Task: estimate the harmonic transition-state theory on optB88-vdW//rev-vdW-DF2 result for the reaction Ir(MeCp)(cod)* + O* → Ir(cod)* + cyclo[C(CH3)(O)CHCHCHCH]* on Ir(111) precovered with 5.0 O per nm² (1.61 nm² cell, cod: 1,5-cyclooctadiene) (remark: the same calculation in rev-vdW-DF2 missed its lab check on clean surfaces' barriers; the barrier may be too high, as the path starts above the reactants' lowest state; the path may rise further; only an estimate, as no saddle converged; may be too fast, as any rise to the separated fragments isn't counted).
Answer: base-10 logarithm of the per-site forward rate constant in s⁻¹ at 200 °C and unit coverages -10.5, base-10 logarithm of the per-site forward rate constant in s⁻¹ at 300 °C and unit coverages -6.4 and base-10 logarithm of the per-site forward rate constant in s⁻¹ at 400 °C and unit coverages -3.5

Q: What does PBEsol on r²SCAN geometries give for interstitial O (0.3 Å into the electrode from the electrode's outer plane; nearest its centre are O at 0.0 Å, Ti at 2.0 Å and Ti at 2.1 Å) in a stack of O-enriched TiN(001)/monoclinic HfO2(010)/TiN(001) heterostructure (O excess of 7.5 nm⁻²) (remark: atoms' shifts narrowly missed their lab check; one small model of the interface; includes a wider rearrangement of the stack; atoms move off their sites)?
A: The O 1s ΔBE due to the defect (initial state, single atom, r = 3.1 Å from the defect centre) is -0.20 eV, the Ti 2p ΔBE due to the defect (initial state, single atom, r = 3.2 Å from the defect centre) is -0.46 eV and the N 1s ΔBE due to the defect (initial state, single atom, r = 3.3 Å from the defect centre) is -0.09 eV.

Task: estimate the PBE0-D3(BJ)/SMD//B3LYP-D4 result for Si-N bond scission by aqueous H3PO4 in Si(OH)3-NHSiH3 (a model cluster for Si3N4) (no further explicit waters, etchant at 1 mol/L, associative path) (remark: this method missed its lab check).
Answer: relative Gibbs energy of the pre-reactive complex (25 °C, separated reactants as zero) 9.2 kJ mol⁻¹, Gibbs free energy of the first transition state (Si-O bond formation) relative to the separated reactants at 25 °C 26.3 kJ mol⁻¹, Gibbs energy of the addition intermediate at 25 °C measured from the isolated reactants -5.9 kJ mol⁻¹, ΔG(isolated reactants → transition state 2) for cleavage of the Si–N bond at 25 °C 6.4 kJ mol⁻¹ and Gibbs energy ΔG of the post-reactive complex relative to the reactants at infinite separation (25 °C) -50.7 kJ mol⁻¹

Task: estimate the ωB97M-V/SMD//B3LYP-D4 result for H2O2/HCl-mediated oxidation of the Si-Si bond of SiH(OSiH3)2-SiH3 (cluster model for native silicon oxide) in water (3 further explicit waters, etchant at 1 mol/L, its parts already together, one-step oxidation) (remark: this method missed its lab check).
Answer: ΔE‡_elec(gas) contribution to ΔG‡ (25 °C) 68.4 kJ mol⁻¹, continuum solvation contribution to the Gibbs energy of activation at 25 °C -8.9 kJ mol⁻¹, contribution of the zero-point energy change to the free energy of activation at 25 °C -1.3 kJ mol⁻¹, thermal enthalpy component of the free energy barrier at 25 °C -2.2 kJ mol⁻¹ and entropic contribution (−TΔS‡) to the Gibbs free energy of activation at 25 °C 61.3 kJ mol⁻¹

Task: estimate the HISS result for Pd substituting for Cd in sphalerite-type cadmium telluride (net spin 3 μB at charge +1 and 2 μB at charge 0) (remark: from an extrapolated curve; such barriers missed their lab check, and real ones can be far lower).
Answer: classical activation energy for electron capture at charge +1, from the CC diagram 1.96 eV

Q: What does DD-RSH-CAM give for N substituting for O in B-tantalum pentoxide (C2/c) (on the 8f site with 2 Ta neighbours at a mean 1.92 Å) (remark: an unsure finite-size correction; this method missed its lab check)?
A: The (+5/+4) defect level above the top of the valence band is 2.73 eV and the (+5/+4) defect level below the bottom of the conduction band is 2.91 eV.

Task: estimate the ωB97M-V/SMD//B3LYP-D4 result for the aqueous cleavage of the Ge-N bond of GeF3-NH2 (a cluster model of the oxidised surface of a nitride of Ge) by F⁻ (3 further explicit waters, etchant at 1 mol/L, associative path) (remark: this method missed its lab check; the change with temperature is unreliable).
Answer: Gibbs energy of activation at 80 °C taken as the largest increase from the reactants or any preceding minimum 71.9 kJ mol⁻¹ and decadic logarithm of the Eyring–Polanyi rate per bond in s⁻¹ at 80 °C with etchant at 1 mol dm⁻³ 2.2

Task: estimate the PBEsol result for anti-site disordering in Ru2Al3 (I4/mmm) (long-range order parameter 0.00, where 1 is ordered and 0 random, begun with parallel moments) (remark: the lattice partly rebuilt itself on relaxing; a cell changed shape, which a film might not allow; relaxed without spin).
Answer: N(E_F) 0.54 states/(eV atom) and per-atom energy increase over the pristine crystal 0.320 eV atom⁻¹